1. NiTa₂Te₂O₁₀ (space group P1̄): r²SCAN+U shifted to the HSE06 gap direct absorption onset at α = 1 μm⁻¹ 4.70 eV, calculated E_onset − Eg 0.31 eV, direct absorption onset at α = 10 μm⁻¹ 4.85 eV, 589 nm absorption coefficient due to k-conserving transitions 0.00 per μm, ideal solar conversion efficiency of a 0.5 micron thick PV cell without phonon-assisted absorption 0.0 %
2. CuC₃N₃H₄Br (space group P1̄): r²SCAN+rVV10 shifted to the HSE06 gap direct absorption onset at α = 1 μm⁻¹ 3.97 eV, calculated E_onset − Eg 0.09 eV, direct absorption onset at α = 10 μm⁻¹ 4.33 eV, 589 nm absorption coefficient due to k-conserving transitions 0.00 per μm, ideal solar conversion efficiency of a 0.5 micron thick PV cell without phonon-assisted absorption 0.0 %
3. C₄H₈N₁₀O₆ (space group P2₁/c): r²SCAN+rVV10 shifted to the HSE06 gap direct absorption onset at α = 1 μm⁻¹ 4.15 eV, calculated E_onset − Eg 0.00 eV, direct absorption onset at α = 10 μm⁻¹ 4.16 eV, 589 nm absorption coefficient due to k-conserving transitions 0.00 per μm, ideal solar conversion efficiency of a 0.5 micron thick PV cell without phonon-assisted absorption 0.0 %
4. CsBaMg₂F₇ (space group P4/mmm): r²SCAN shifted to the HSE06 gap direct absorption onset at α = 1 μm⁻¹ 8.53 eV, calculated E_onset − Eg 0.13 eV, direct absorption onset at α = 10 μm⁻¹ 10.05 eV, 589 nm absorption coefficient due to k-conserving transitions 0.00 per μm, ideal solar conversion efficiency of a 0.5 micron thick PV cell without phonon-assisted absorption 0.0 %
5. IrP₃O₉ (space group Cc): r²SCAN shifted to the HSE06 gap direct absorption onset at α = 1 μm⁻¹ 4.41 eV, calculated E_onset − Eg 0.11 eV, direct absorption onset at α = 10 μm⁻¹ 4.76 eV, 589 nm absorption coefficient due to k-conserving transitions 0.00 per μm, ideal solar conversion efficiency of a 0.5 micron thick PV cell without phonon-assisted absorption 0.0 %
6. Ba3W2O9 (space group R-3m): r²SCAN shifted to the HSE06 gap direct absorption onset at α = 1 μm⁻¹ 4.24 eV, calculated E_onset − Eg 0.09 eV, direct absorption onset at α = 10 μm⁻¹ 4.88 eV, 589 nm absorption coefficient due to k-conserving transitions 0.00 per μm, ideal solar conversion efficiency of a 0.5 micron thick PV cell without phonon-assisted absorption 0.0 %
7. C₆H₁₀BF₄N₃O₂ (space group P2₁): r²SCAN+rVV10 shifted to the HSE06 gap direct absorption onset at α = 1 μm⁻¹ 5.97 eV, calculated E_onset − Eg 0.00 eV, direct absorption onset at α = 10 μm⁻¹ 6.04 eV, 589 nm absorption coefficient due to k-conserving transitions 0.00 per μm, ideal solar conversion efficiency of a 0.5 micron thick PV cell without phonon-assisted absorption 0.0 %
8. Ce3WO6Cl3 (space group P63/m): r²SCAN+U shifted to the HSE06 gap direct absorption onset at α = 1 μm⁻¹ 2.94 eV, calculated E_onset − Eg 0.04 eV, direct absorption onset at α = 10 μm⁻¹ 5.33 eV, 589 nm absorption coefficient due to k-conserving transitions 0.00 per μm, ideal solar conversion efficiency of a 0.5 micron thick PV cell without phonon-assisted absorption 4.2 %
9. TlSi3BO8 (space group P-1): r²SCAN shifted to the HSE06 gap direct absorption onset at α = 1 μm⁻¹ 5.78 eV, calculated E_onset − Eg 0.03 eV, direct absorption onset at α = 10 μm⁻¹ 6.08 eV, 589 nm absorption coefficient due to k-conserving transitions 0.00 per μm, ideal solar conversion efficiency of a 0.5 micron thick PV cell without phonon-assisted absorption 0.0 %
10. RaAlSi₅O₂N₇ (space group P1): r²SCAN shifted to the HSE06 gap direct absorption onset at α = 1 μm⁻¹ 5.92 eV, calculated E_onset − Eg 0.79 eV, direct absorption onset at α = 10 μm⁻¹ 6.34 eV, 589 nm absorption coefficient due to k-conserving transitions 0.00 per μm, ideal solar conversion efficiency of a 0.5 micron thick PV cell without phonon-assisted absorption 0.0 %
11. C₁₁H₂₀N₂O₄ (space group P1̄): r²SCAN+rVV10 shifted to the HSE06 gap direct absorption onset at α = 1 μm⁻¹ 6.10 eV, calculated E_onset − Eg 0.15 eV, direct absorption onset at α = 10 μm⁻¹ 7.06 eV, 589 nm absorption coefficient due to k-conserving transitions 0.00 per μm, ideal solar conversion efficiency of a 0.5 micron thick PV cell without phonon-assisted absorption 0.0 %
12. Cs3Ca2PaO6 (space group C2/m): r²SCAN shifted to the HSE06 gap direct absorption onset at α = 1 μm⁻¹ 4.67 eV, calculated E_onset − Eg 0.45 eV, direct absorption onset at α = 10 μm⁻¹ 5.62 eV, 589 nm absorption coefficient due to k-conserving transitions 0.00 per μm, ideal solar conversion efficiency of a 0.5 micron thick PV cell without phonon-assisted absorption 0.0 %
13. Ba(OH)Br·2H2O (space group P4/nmm): r²SCAN+rVV10 shifted to the HSE06 gap direct absorption onset at α = 1 μm⁻¹ 6.50 eV, calculated E_onset − Eg 0.19 eV, direct absorption onset at α = 10 μm⁻¹ 7.17 eV, 589 nm absorption coefficient due to k-conserving transitions 0.00 per μm, ideal solar conversion efficiency of a 0.5 micron thick PV cell without phonon-assisted absorption 0.0 %
14. ZnHfN₂ (space group I4̄2d): r²SCAN shifted to the HSE06 gap direct absorption onset at α = 1 μm⁻¹ 4.13 eV, calculated E_onset − Eg 0.88 eV, direct absorption onset at α = 10 μm⁻¹ 4.53 eV, 589 nm absorption coefficient due to k-conserving transitions 0.00 per μm, ideal solar conversion efficiency of a 0.5 micron thick PV cell without phonon-assisted absorption 0.0 %
15. Co₄B₂S₆O₂₅ (space group P1̄): r²SCAN+U shifted to the HSE06 gap direct absorption onset at α = 1 μm⁻¹ 5.14 eV, calculated E_onset − Eg 0.32 eV, direct absorption onset at α = 10 μm⁻¹ 6.97 eV, 589 nm absorption coefficient due to k-conserving transitions 0.00 per μm, ideal solar conversion efficiency of a 0.5 micron thick PV cell without phonon-assisted absorption 0.0 %
16. copper(II) hexafluoroarsenate (Cu(AsF₆)₂) (space group P1̄): r²SCAN+rVV10 shifted to the HSE06 gap direct absorption onset at α = 1 μm⁻¹ 4.87 eV, calculated E_onset − Eg 0.01 eV, direct absorption onset at α = 10 μm⁻¹ 7.60 eV, 589 nm absorption coefficient due to k-conserving transitions 0.00 per μm, ideal solar conversion efficiency of a 0.5 micron thick PV cell without phonon-assisted absorption 0.0 %